DFT (PBEsol) gives Ir$_{2}$Pd$_{3}$RuSi$_{3}$ in Ima2 an average DOS within approximately ±0.4 eV of the Fermi level of 0.690 states/eV per atom and a ΔE relative to the Amm2 configuration of 1.777 meV atom⁻¹.

DFT (PBEsol) gives Sc2Ir11AuIn2 in I4/mmm (on the lattice of Sc2Pt11AuIn2) an average DOS within approximately ±0.4 eV of the Fermi level of 0.988 states/eV per atom.

vdW-DF-C09 gives Au$_{5}$Ag$_{5}$Pt$_{2}$ in Pmmm (uniaxially strained by -2% along [010]) an average DOS within approximately ±0.4 eV of the Fermi level of 0.380 states/eV per atom.

HSE12s gives AuAg$_{2}$Pt$_{3}$Mg$_{6}$Ba$_{3}$ in Fmm2 (-3% (010) biaxial strain) (remark: doubtful: the average over energy may be far from the value at the Fermi level itself, and can even change the other way) an average DOS within approximately ±0.4 eV of the Fermi level of 0.385 states/eV per atom.

HSE06 hybrid DFT gives Zn$_{2}$Ag$_{2}$Sr$_{3}$Sb$_{4}$ in P$\bar{3}$m1 an average DOS within approximately ±0.4 eV of the Fermi level of 0.037 states/eV per atom.

DFT-LDA gives PdRu$_{3}$Sc$_{4}$ in P4/mmm an average DOS within approximately ±0.4 eV of the Fermi level of 0.638 states/eV per atom.

MS0 gives Ni$_{6}$HfGe$_{6}$ in P6/mmm an average DOS within approximately ±0.4 eV of the Fermi level of 0.570 states/eV per atom.

DFT (PBEsol) predicts that Al$_{6}$TiNi$_{3}$Pt$_{2}$ in Amm2 (uniaxially strained by +2.25% along [100]) (remark: doubtful: the average over energy may be far from the value at the Fermi level itself, and can even change the other way) has an average DOS within approximately ±0.4 eV of the Fermi level of 0.473 states/eV per atom.